We ran MACE-MPA-0 (machine-learned potential) on Hf4CN (I-4m2) and found that its E_f is -0.97 eV per atom. We ran PET-OMat-S (machine-learned potential) on orthorhombic PtTa (#51) and found that its E_f is -0.64 eV per atom. We ran r²SCAN on CaPbHgO2Cl2 (Cm) and found that its E_f is -1.73 eV per atom. When hexagonal Ni5Mn (#189) is calculated with PET-OMat-S (machine-learned potential), the E_f is -0.05 eV per atom. When tetragonal Ag3SiTe4 (#121) is calculated with PET-OMat-S (machine-learned potential), the E_f is -0.09 eV per atom. When monoclinic Sn2In5 (#12) is calculated with GGA-PBEsol, the E_f is 0.00 eV per atom. When tetragonal Ag2Ta3 (#139) is calculated with HSE (remark: doubtful: it includes the strain energy of another functional's geometry), the E_f is 0.15 eV per atom. When orthorhombic RuF2I2 (#65) is calculated with rVV10, the E_f is -1.21 eV per atom. We ran HSE on tetragonal Al3Fe4Ge (#123) and found that its E_f is 0.16 eV per atom. We ran PET-OMat-S (machine-learned potential) on trigonal Cu2Ni3Co (#156) and found that its E_f is 0.01 eV per atom. We ran MS1 on hexagonal CdTi4SiC2 (#187) and found that its E_f is -0.69 eV per atom. We ran r²SCAN on monoclinic CdAl7Ir2Ba2 (#10) and found that its E_f is -0.50 eV per atom. We ran LDA on Ba3GeTe4 (P4/mmm) (remark: doubtful: it includes the strain energy of another functional's geometry) and found that its E_f is -1.20 eV per atom. When HgSiSbAs (I212121) is calculated with MS2 (remark: doubtful: it includes the strain energy of another functional's geometry), the E_f is 0.10 eV per atom. When TlMgSbBr6 (P-31m) is calculated with MS2 (remark: doubtful: it includes the strain energy of another functional's geometry), the E_f is -1.01 eV per atom. We ran GGA-PBEsol on trigonal Fe2ScBa3O9 (#164) and found that its E_f is -2.38 eV per atom. We ran MACE-MPA-0 (machine-learned potential) on trigonal Al5Pt (#164) and found that its E_f is -0.26 eV per atom. When orthorhombic SnCd3S3Te (#38) is calculated with OFR2 (remark: doubtful: it includes the strain energy of another functional's geometry), the E_f is -0.48 eV per atom. When trigonal Cu4NiRh5 (#156) is calculated with HSE, the E_f is 0.10 eV per atom. We ran LDA on rhombohedral InKI3 (#146) and found that its E_f is -1.15 eV per atom. We ran HSE on TaWN (P4/nmm) (remark: doubtful: it includes the strain energy of another functional's geometry) and found that its E_f is -0.81 eV per atom. When monoclinic C2H6Cl2STe (#4) is calculated with SevenNet-l3i5+D3(BJ) (machine-learned potential), the E_f is -0.31 eV per atom. When rhombohedral CuCo3VTa (#160) is calculated with PET-OMat-S (machine-learned potential), the E_f is -0.04 eV per atom. We ran rSCAN on rhombohedral ZnPbTe2 (#160) (remark: doubtful: it includes the strain energy of another functional's geometry) and found that its E_f is -0.35 eV per atom. When orthorhombic Zr4CN (#65) is calculated with GGA-PBEsol, the E_f is -1.03 eV per atom. When rhombohedral Rh6Nb4Ta3 (#166) is calculated with r²SCAN, the E_f is -0.45 eV per atom. When triclinic ScICl (#1) (P1 order) is calculated with MACE-MPA-0 (machine-learned potential) (remark: doubtful: it includes the strain energy of another functional's geometry), the E_f is -1.64 eV per atom. We ran r2SCAN+rVV10 on orthorhombic FeK2Se2 (#72) (remark: doubtful: it includes the strain energy of another functional's geometry) and found that its E_f is -1.04 eV per atom. When CaPdCl4 (I4/mcm) is calculated with r²SCAN, the E_f is -1.65 eV per atom. When Nb3Ir (Pm-3n) is calculated with r²SCAN, the E_f is -0.50 eV per atom. When cubic GaCu3 (#225) is calculated with GGA-PBEsol, the E_f is -0.10 eV per atom. We ran r²SCAN on hexagonal Ga4MgSr (#187) and found that its E_f is -0.38 eV per atom.